Simulation summary

[r²SCAN+U] manganese(III) sulfate (Mn2(SO4)3) (R-3): phonon contribution to the Helmholtz free energy (T = 50 K) = 94 meV per atom, phonon contribution to the Helmholtz free energy (T = 100 K) = 93 meV per atom, phonon contribution to the Helmholtz free energy (T = 200 K) = 85 meV per atom, phonon contribution to the Helmholtz free energy (T = 298 K) = 71 meV per atom, phonon contribution to the Helmholtz free energy (T = 600 K) = -2 meV per atom, phonon contribution to the Helmholtz free energy (T = 1000 K) = -150 meV per atom
[r²SCAN] CaPZn (C2/m): fixed-lattice dE_CBM/dT at 300 K = -0.32 meV/K, conduction band edge shift due to zero-point motion in a fixed cell = -55 meV, fixed-lattice ΔE_CBM(300 K) = -120 meV
[HSE06+SOC] AlO9V3 (C2/c), mobile electrons (remark: The electrons are so heavy that they may hop rather than move in bands, which the calculation assumes): thermopower S with 1e+18 carriers/cm³ at 900 K = -783 μV K⁻¹, thermopower S with 1e+19 carriers/cm³ at 900 K = -585 μV K⁻¹, thermopower S with 1e+20 carriers/cm³ at 900 K = -386 μV K⁻¹, thermopower S with 1e+21 carriers/cm³ at 900 K = -188 μV K⁻¹
[r²SCAN+SOC] Ba4CuO12W2Y (P4/mmm) (remark: The undoped crystal's own electrons and holes change the coefficient by 10 μV/K or more up to 10²⁰ per cm³ at 300 K, up to 10²¹ at 600 K and up to 10²¹ at 900 K, and the second set's often at heavier doping and lower temperature too. Those values, of which some even have their sign reversed, hang on the gap, and on giving electrons and holes the same relaxation time. r2SCAN usually makes a gap too narrow. HSE06 gives these bands a gap of 1.37 eV): σ/τ (undoped, 300 K) = 0.59 ×10¹⁸ per Ω m s, σ/τ (undoped, 600 K) = 3.7 ×10¹⁸ per Ω m s, σ/τ (undoped, 900 K) = 7.8 ×10¹⁸ per Ω m s